DFT results

| compound | space group | system | functional | remark | substitution energy [eV] |
|---|---|---|---|---|---|
| Ru1 Sn2 | I4/mcm | substitutional Au on the Sn site (Au_Sn), on 1 of 16 sublattice sites | optB88-vdW | doubtful: it includes the strain energy of another functional's geometry | 0.48 |
| Ga5 Zr3 | Cmcm | substitutional Na on the Zr site (Na_Zr) (9-fold site), on 1 of 12 sublattice sites | HSE06 | - | 2.55 |